DFT results

fluorine-terminated silicon (110) with one Si-F bond per top-layer atom, etch step (*Si)(*SiF)2SiF + H(g) → (*SiF)2SiHF + *Si• (H• breaking the Si-Si back bond), computational cell spanning 1.25 nm² in the surface plane
functional: r2SCAN+rVV10
remark: its k-points omit Γ, so the gap may be too wide
E_HOMO − E_vac of the slab before reaction: -7.01 eV
lowest unoccupied orbital energy of the initial slab on the absolute vacuum scale: -5.02 eV

substrate-free Hf0.5Zr0.5O2 film with a thickness of 4 cation layers, cut parallel to the (011) plane of the polar Pca21 crystal, polar axis along c, alternating Hf and Zr planes, 3 H2O adsorbed on each surface and 1 H⁺ transferred from the positive to the negative surface per 37 Å² cell
functional: one-shot HSE06 on r2SCAN+rVV10 orbitals and geometries
remark: not checked against measurements; sensitive to the arrangement of H
change in ionization potential relative to the bare film (from the bulk VBM, averaged over both surfaces): -0.06 eV

amorphous InGaZnO4 of low density (4.75 g/cm³), In atom (bonded to 6 O and 1 H; to 6 O without the defect; 2.27 Å from the defect) at interstitial H (charge -1; as H on metal; nearest metals In at 1.9 Å, Zn at 1.9 Å, In at 2.3 Å, Ga at 3.1 Å and In at 3.3 Å)
functional: HSE06 on r2SCAN geometries
remark: such values missed their lab check, which had only other elements; a learned potential made the glass; usually not the lowest form at this charge; includes a lasting rearrangement of the glass
nuclear quadrupole interaction constant C_Q(¹¹⁵In): -276 MHz

bare TiN(100), RuO4 adsorbed on a full inhibitor layer of ethanethiol (bound by EtSH → C2H5S* + ½ H2; 5.0 per nm²), 1.78 nm² cell
functional: optB88-vdW//r2SCAN+rVV10
remark: not checked against measurements; the adsorbed precursor is ionized, so this holds only at about one per cell
energy of molecular adsorption, with negative values meaning bound: -0.74 eV

clean α-Al2O3(0001), C atom (in C2H5; bonded to 3 H and C) of reacted GaEt3 (split into C4H10Ga (on Al and O) and C2H5 (on Al)), areal coverage of 0.73 per square nanometer
functional: r2SCAN+rVV10
remark: other products may be lower
shortest C–H bond: 1.09 Å
length of the longest carbon–hydrogen bond: 1.10 Å
r(C-C): 1.54 Å
height above the topmost non-hydrogen atom of the adsorbate-free surface: 2.9 Å

beta-Si3N4 (0001) surface bearing 6.0 NH2 and 6.0 NH per nm², etch step (*N)2(*NH)Si(NH2) + HI(g) → (*N)2(*NH)SiI + NH3(g) (HI replacing NH2), simulation cell with a 1.50 nm² cross-section parallel to the surface
functional: rev-vdW-DF2//r2SCAN+rVV10
remark: r2SCAN+rVV10 missed its lab check on barriers; a higher saddle may lie on the way; the saddle covers only a later part of the step; the saddle covers only part of the step; the saddle may be that of another motion
reverse activation barrier relative to the adsorbed products: 1.22 eV

RuO(acac)* → RuO* + acac* on Ru(0001), acac: acetylacetonate
functional: rev-vdW-DF2
remark: this method puts whole depositions too far uphill
ΔrE for separately adsorbed species: 0.06 eV

non-polar orthorhombic (Pbcn) HfO2 with Y on 6.25% of the cation sites, Sc on 6.25% of the cation sites and compensating vacancies on 3.12% of the O sites, stress-free, one quasi-random Hf28Y2Sc2O62 cell
functional: r2SCAN meta-GGA
remark: not checked against measurements
smallest pseudocubic lattice constant: 4.955 Å
intermediate pseudocubic lattice parameter: 5.240 Å
longest pseudocubic lattice constant: 5.710 Å

MoOCl4 [P-1]
functional: RPBE//rev-vdW-DF2
remark: not checked against measurements; has imaginary modes
harmonic enthalpy of formation at 298 K from solid Mo, O2 gas at 1 bar and Cl2 gas at 1 bar: -0.998 eV per atom

a free-standing (010) film of 6 cation layers cut from monoclinic (P21/c) HfO2, with 1 × (O replaced by NH) on each face per 26 Å² cell
functional: HSE06 on r2SCAN+rVV10 geometries
remark: not checked against measurements; sensitive to the arrangement of H
magnitude of the vacuum potential step across the slab: 0.00 eV
change in ionization potential relative to the bare film (from the bulk VBM, averaged over both surfaces): -1.19 eV

C2H6* on Si/Ti-terminated Ti5Si3(0001)
functional: detailed balance with unit sticking on r2SCAN+rVV10//rev-vdW-DF2
remark: the same calculation in rev-vdW-DF2 missed its lab check on binding energies; run without spin, with rev-vdW-DF2's change with spin added; the program warned about an electronic state
log10 of the desorption rate constant in s⁻¹ at 200 °C: 11.0
log10 of the desorption rate constant in s⁻¹ at 300 °C: 11.6
log10 of the desorption rate constant in s⁻¹ at 400 °C: 12.0

amorphous GeO2, reaction Ge-O + HF → Ge-F + H-O of one molecule with one Ge-O bond, at one 1.76 Å bond picked as typical, with the attacked Ge bonded to O at 1.75, O at 1.76, O at 1.77 and O at 1.77 Å, and the leaving O to 2 Ge at an angle of 126° to the bond
functional: rev-vdW-DF2 on r2SCAN+rVV10 geometries
remark: the same calculation in r2SCAN+rVV10 missed its lab check on reaction energies; a learned potential made the glass; the attacked bond doesn't fully break
ΔEr with respect to the isolated gas molecule and the empty glass host (exothermic if < 0): -0.11 eV